Computed values

MgZnSe2 (P-4m2, No. 115), Cu dopant on a Mg site (CuMg), an ordered alloy, in the growth that favours it most, with chemical potentials relative to the elements of -0.31 eV for Cu and -2.88 eV for Mg | r²SCAN+rVV10 with HSE06 band edges (remark: not checked against measurements) | formation energy with Fermi level at valence band top (charge +1): 0.28 eV | formation energy with Fermi level at valence band top (charge 0): 0.64 eV | formation energy with Fermi level at valence band top (charge -1): 1.85 eV | formation energy with Fermi level in mid gap: 0.38 eV
SiF4 adsorbed on silicon-terminated IrSi(011) (lattice axes b < a < c) with a precoverage of 5.1 Cl per nm², 1.57 nm² cell | rev-vdW-DF2 (remark: this method missed its lab check on clean surfaces) | adsorption energy (negative if bound): -0.19 eV | change in adsorption energy from the clean surface (positive if weaker): 0.05 eV
amorphous In-Ga-Zn oxide (In:Ga:Zn = 2:1:1), In atom (bonded to 6 O; 2.52 Å from the defect) at interstitial H (charge +1; as a hydroxyl; nearest metals Zn at 2.5 Å, In at 2.5 Å, Ga at 2.7 Å, In at 2.7 Å and In at 2.9 Å) | HSE06 on r²SCAN geometries (remark: such values missed their lab check, which had only other elements; a learned potential made the glass; includes a lasting rearrangement of the glass; the sign means little, as η is near 1) | quadrupole coupling C_Q of ¹¹⁵In: -208 MHz
wet-etch step in which aqueous H2F3⁻ breaks the Si-N bond of the SiCN cluster model Si(CH3)2(NH2)-NHSiH3, 3 further explicit waters, etchant at 1 mol/L, associative path | LC-ωPBE-D3(BJ)/SMD//B3LYP-D4 (remark: this method missed its lab check; in ωB97M-V/SMD it lies below a neighboring minimum, so is no barrier from that side) | Gibbs energy of the fourth transition state relative to the separated reactants (Si-N breaks, 25 °C): -8.7 kJ/mol
bare, distorted (100) surface of cubic TaN, Cl atom (bonded to Mo) of intact adsorbed MoCl5, coverage 0.65 per nm² | r²SCAN ΔSCF on r²SCAN+rVV10 geometries (remark: not checked against measurements; the thin slab distorts; the surface is metastable, as it has a lower form; may be in another magnetic state; the slab is probably too thin, so it may be 0.4 eV off) | core-level Cl 2p3/2 binding-energy shift (relative to Cl bonded to H in gaseous HCl, after adding the adsorbate-free surface's work function): -6.79 eV | initial-state part of the Cl 2p3/2 shift (relative to Cl bonded to H in gaseous HCl, after adding the adsorbate-free surface's work function): -3.19 eV | final-state (screening) part of the Cl 2p3/2 shift (relative to Cl bonded to H in gaseous HCl, after adding the adsorbate-free surface's work function): -3.60 eV
Ga2O3 in the amorphous state, O atom (bonded to 3 Ga at 1.83 to 1.98 Å), defect-free, quenched sample 7 | LAK on r²SCAN geometries (remark: such values missed their lab check; a learned potential made the glass) | quadrupole coupling C_Q of ¹⁷O: 4.60 MHz
transition state of the gas-phase protolysis ScCp3 + CH3OH → Sc(CH3O)Cp2 + CpH, singlet path | ωB97X-D3(BJ) | magnitude of the imaginary frequency: 1187 cm-1 | total Hirshfeld charge on the first reactant's atoms: 0.06 e
isolated Ru_ad on Ir(111) with a 1/4 ML C adlayer | RPBE (remark: not checked against measurements; the added element's arrangement is assumed) | hopping diffusion barrier in the easiest direction: 1.426 eV
H-terminated Si(111) (initially one H per surface Si) with 7.8 H atoms per nm² replaced by I, recoil ejection of SiI from the surface, kick along the outward normal to the group SiI as a whole, which has 3 Si-Si bonds to the surface and whose Si lies 2.45 Å below the highest atom, 1.15 nm² cell at 0 K, one trajectory after a recoil of 29.07 eV, the departing fragment being the kicked atoms with any ligands that hung on them, less any that have broken away | r²SCAN molecular dynamics | rise of the departing fragment (at 8.79 fs): 0.53 Å | rise of the departing fragment (at 17.8 fs): 1.05 Å | rise of the departing fragment (at 26.89 fs): 1.56 Å | rise of the departing fragment (at 36.05 fs): 2.06 Å | rise of the departing fragment (at 45.33 fs): 2.56 Å | rise of the departing fragment (at 54.75 fs): 3.05 Å
monoclinic ZrO2, C–Sr complex (CO–SrZr), charge -1, spin 1/2, on the O site with 3 Zr at a mean 2.09 Å, about C1 symmetry, nucleus: Zr with 6 O at 2.04 to 2.32 Å and 1 C at 2.27 Å, 2.27 Å from the atom with the most spin | DD-PBE0 on HSE06 geometries (remark: the sign means little, as η is near 1) | quadrupole coupling eQVzz/h of ⁹¹Zr: 30.0 MHz
wurtzite GaN (P63mc, No. 186), O–vacancy complex (ON–VN), net spin 1 μB at charge +1 and 0 μB at charge 0 | HSE (remark: such barriers missed their lab check, and real ones can be far lower) | classical capture barrier from the configuration-coordinate curves (electron capture at charge +1): 0.00 eV | Marcus capture barrier (electron capture at charge +1): 0.00 eV | classical capture barrier from the configuration-coordinate curves (hole capture at charge 0): 1.24 eV | Marcus capture barrier (hole capture at charge 0): 1.08 eV
individual aluminum atom adsorbed on the (100) surface of copper under an equibiaxial compressive strain of 3% | GGA-PBEsol (remark: not checked against measurements) | hopping diffusion barrier in the easiest direction: 0.512 eV | barrier for exchange with a surface atom: 0.862 eV
HfZrO4 (Pc), La on Zr's site next to interstitial H, polar orthorhombic phase, Hf and Zr in alternate (001) planes, charge 0, C1 symmetry, local vibrational mode: the highest of 2, mainly a stretch of O-H | r²SCAN | share of the mode's kinetic energy (on the defect's H): 0.94 | share of the mode's kinetic energy (on an O 0.97 Å from the defect's H): 0.06
adsorbed CH2CO on Ni–Si-terminated NiSi(010) (lattice constants ordered b < a < c) | detailed balance with unit sticking on rev-vdW-DF2 (remark: this method missed its lab check on binding energies) | log10 of the desorption rate constant in s⁻¹ (200 °C): -7.9 | log10 of the desorption rate constant in s⁻¹ (300 °C): -3.4 | log10 of the desorption rate constant in s⁻¹ (400 °C): -0.2
ZrSiO4 (I41/amd, No. 141), F–La complex (FO–LaZr), in its lowest form at each charge | HSE (remark: not checked against measurements) | relaxation volume (charge 0): 17.1 Å³ | slope of the formation energy with tensile biaxial strain in the (001) plane (charge 0): -288 meV/% | slope of the formation energy with tensile strain under uniaxial stress along [100] (charge 0, minimum over orientations): -150 meV/% | slope of the formation energy with tensile strain under uniaxial stress along [100] (charge 0, maximum over orientations): -125 meV/%
indium zinc oxide (amorphous, 2 In per 1 Zn), Zn atom (bonded to 5 O; to 4 O without the defect; 3.13 Å from the defect) at interstitial H (charge -1; as a hydroxyl; nearest metals Zn at 2.4 Å, Zn at 2.6 Å, In at 2.7 Å, In at 2.8 Å and In at 2.8 Å) | HSE06 on r²SCAN geometries (remark: such values missed their lab check; a learned potential made the glass; it may ionize in a larger cell; metals trap two of the electrons, and in HSE06 such forms are almost never as stable as charge +1; the sign means little, as η is near 1) | quadrupole coupling C_Q of ⁶⁷Zn: -30.9 MHz